DFT results

* BiSbGa2Te6 (space group Pm), nanosheet, 2 layers: PBE+D3(BJ) (remark: doubtful) EA 4.45 eV
* CsMgCl3 (space group P63/mmc): rSCAN (remark: doubtful: it includes the strain energy of another functional's geometry) formation energy per atom -2.25 eV per atom
* Al2SeS (space group P-3m1): PBEsol+D3 calculated minimum direct band gap 2.224 eV
* intermetallic Tl3Pb (space group P63/mmc), (0001) face, 5.6 Å film: LDA (remark: doubtful) DOS within ~0.2 eV of E_F 0.705 states/eV per atom
* MgSiO3 (space group C2/m), (001) face, 5.6 Å film: PBE valence band maximum below the vacuum level 6.40 eV
* hafnium zirconium oxide (HfZrO4) (space group P21/m), neutral Hf vacancy, 24-atom cell: PBE (remark: doubtful) net spin magnetic moment per cell 4.002 μB
* zirconium cobalt germanide (ZrCo6Ge6) (space group P6/mmm): PBE DOS within ~0.4 eV of E_F 0.763 states/eV per atom
* GeAsSe, nanosheet: r2SCAN+rVV10 EA 3.71 eV